Computed values

Compound & Space group & Theory & Remark & Highest zone-center phonon [cm⁻¹] \\
\hline
Al$_{2}$Ba$_{3}$Pb$_{2}$ & Immm, #71 & PET-MAD-S 1.6 (machine-learned potential) & without LO-TO splitting & 353 \\